First-principles data

With GGA-PBEsol, we obtain for Sr2PbSnO [P4/mmm, No. 123] (remark: doubtful: the cell and its end members may not have kept one structure) a ΔH_mix relative to Sr3SnO (Pm-3m) and Pb3SnO (Pm-3m) of -70.35 meV per atom.